Compound	Space group	Case	Theory	Result
monoclinic In2Al3P3As2	#8	(0 1 0) surface plane, t_film = 6.1 Å	PET-OMAD-S (machine-learned potential)	surface energy γ 0.8 J m⁻²
Ag3VSe4	P-43m	neutral V vacancy, 32-atom cell, from the pure elements	PBEsol	energy of formation 5.4 eV
tetragonal Mg4NiCu	#124	(1 0 1) surface plane, t_film = 6.0 Å	HSE06	work function 3.7 eV
monoclinic Ta2Nb3C4	#12	-	PBEsol	density of states within about 0.4 eV of the Fermi energy 0.326 states/eV per atom
rhombohedral Ga2SeS	#160	ultrathin sheet, 2-layer-thick film	r2SCAN+D3(BJ)	computed VBM–CBM gap 2.2 eV
monoclinic Ge2S3Se	#8	point defect P_S (site 2 of 3), x_P = 8.33%	r2SCAN+D3(BJ)	total spin moment ms of the cell 1 μB; maximum spin magnetic moment on a single atom 0.461 μB
tetragonal Ir4PtAl5	#123	-	r2SCAN	a-axis lattice constant 2.935 angstrom; unit cell dimension c 15.84 angstrom
ZrS	-	(100) film, about 9 Å thick, with O for the outermost S	r2SCAN	work function 3.2 eV